DFT results

Cu2Au3Ga in Cmmm, No. 65 by r2SCAN -> DOS at the Fermi level (SOC included) 0.30 per eV per atom